{"compound": "CrNb4N5", "space_group": "I4/m", "system": "(001) slab, 8.6 Å film", "method": "HSE12s", "remark": "doubtful: this k-mesh is coarse for a metal", "electron work function [eV]": 2.83}
{"compound": "scandium monotelluride", "space_group": "P6_3/mmc", "system": "Ta substituting for Sc, 1 in 16", "method": "r2SCAN", "remark": "doubtful: two programs disagree under PBEsol", "energy of substitution [eV]": 3.48}
{"compound": "SrI2", "space_group": "R-3m", "system": "sheet, 3 layers", "method": "rVV10", "cleaving energy [J/m2]": 0.22}
{"compound": "Pt5PdB4", "space_group": "C2", "method": "r2SCAN", "v_t (polycrystal) [km s⁻¹]": 2.231, "elastic Debye temperature θ_D [K]": 324.2}
{"compound": "Mo3NbHf2", "space_group": "R-3m", "system": "W substituting for Hf, 1 in 8", "method": "TM", "average DOS within approximately ±0.4 eV of the Fermi level [states/eV per atom]": 0.611}
{"compound": "HgTl2Br4", "space_group": "C2/m", "method": "AM05", "remark": "doubtful: it relaxed to a cell whose proportions differ from the given one's by over 8%", "v_t (polycrystal) [km s⁻¹]": 0.942, "elastic Debye temperature θ_D [K]": 96.81}
{"compound": "Al2Pt5Y", "space_group": "I4/mmm", "method": "BEEF-vdW", "remark": "doubtful: it includes the strain energy of another functional's geometry", "E_f [eV atom⁻¹]": -1.06}
{"compound": "In5PAs4", "space_group": "Imm2", "system": "(100) surface, 8.5 Å film", "method": "r2SCAN", "ionization energy [eV]": 5.20}